Sn3HfSSe7 (Cm), +0.5% uniaxial strain along [010] by rVV10 -> E_strain 0.184 meV atom⁻¹, longitudinal stress in uniaxial tension (+) or compression (−) 0.442 GPa